Calculated properties

r²SCAN+rVV10 gives Al5Co4Ta (P4/mmm, no. 123) a density of states within about 0.2 eV of the Fermi level of 0.401 states/eV per atom.

r²SCAN+SOC predicts that YZr2N3 (I4/mmm) (+1% biaxial strain in the (001) plane, other dimensions held) has a density of states within about 0.2 eV of the Fermi level of 0.270 states/eV per atom, an energy relative to the unstrained cell of 4.452 meV/atom and a mean in-plane stress, positive in tension of 5.377 GPa.

PBEsol gives InGeS (P4/nmm, no. 129) a density of states within about 0.2 eV of the Fermi level of 0.361 states/eV per atom.

r²SCAN predicts that Cd5SSe2Te2 (R3m, no. 160) has a density of states within about 0.2 eV of the Fermi level of 0.161 states/eV per atom.

r²SCAN predicts that IrZrGe (P-6m2, no. 187) has a density of states within about 0.2 eV of the Fermi level of 0.688 states/eV per atom, a mean Fermi velocity of 3.982 10⁵ m/s, a Drude plasma energy (mean over directions) of 4.798 eV, a Drude plasma energy (in the basal plane) of 4.011 eV, a Drude plasma energy (along c) of 6.074 eV and a resistivity times mean free path, ρλ (mean over directions) of 10.62 10⁻¹⁶ Ω m².

r²SCAN+rVV10 predicts that Pt3SSe2Te3 (P3m1, no. 156) (+2% axial strain in the [1-100] direction) (remark: doubtful) has a density of states within about 0.2 eV of the Fermi level of 0.297 states/eV per atom.

r²SCAN+rVV10 predicts that Fe3VZr2 (R-3m, no. 166) (at 8 GPa) (remark: doubtful) has a density of states within about 0.2 eV of the Fermi level of 0.732 states/eV per atom, a spin polarisation near the Fermi level of 24.04 % and a largest spin moment on one atom of 2.155 μB.

r²SCAN gives Ti2Nb2C3 (R3m, no. 160) (at the lattice parameters of Nb2V2C3) a density of states within about 0.2 eV of the Fermi level of 0.410 states/eV per atom.

PBEsol predicts that W4Ni3 (P6/mmm) has a density of states within about 0.2 eV of the Fermi level of 1.135 states/eV per atom, a shear modulus (Hill average) of 82.84 GPa, a Young's modulus (Hill average) of 227.5 GPa, an elastic constant C11 of 407.1 GPa, an elastic constant C12 of 329.9 GPa and an elastic constant C13 of 153.8 GPa.

r²SCAN gives ordered Mo0.75W0.25 (Pm-3n, no. 223) a density of states within about 0.2 eV of the Fermi level of 0.468 states/eV per atom.

PBEsol predicts that MoNiGe (Imma) has a density of states within about 0.2 eV of the Fermi level of 0.646 states/eV per atom, a shear modulus (Hill average) of 107.0 GPa, a Young's modulus (Hill average) of 279.1 GPa, a Drude plasma energy (mean over directions) of 2.922 eV, a resistivity times mean free path, ρλ (mean over directions) of 17.41 10⁻¹⁶ Ω m² and a Poisson's ratio (Hill average) of 0.303.

HSEsol gives ordered Mo0.25W0.75 (Immm, no. 71) (+2% isotropic strain within the (010) plane) a density of states within about 0.2 eV of the Fermi level of 0.346 states/eV per atom, a mean Fermi velocity of 8.553 10⁵ m/s, an energy relative to the unstrained cell of 22.08 meV/atom and a mean in-plane stress, positive in tension of 11.05 GPa.